DFT results

We ran r2SCAN+rVV10 on the reaction Mg-O + H2O → Mg-OH + H-O of one molecule with one Mg-O bond in MgSiO₃ (amorphous) (at one 1.97 Å bond picked for a low transition state and for a low product, with the attacked Mg bonded to 4 O, and the leaving O to 1 Si and 2 Mg at angles of 91° and 141° to the bond, in the product) (remark: a learned potential made the glass; other bonds change too; the attacked bond doesn't fully break) and found that its attacked-Mg Bader charge is 1.68 e, its net atomic charge of the leaving O from Bader analysis is -1.50 e, its AIM charge on the oxygen atom from the reactant molecule is -1.46 e and its QTAIM charge of the transferred H atom is 0.67 e.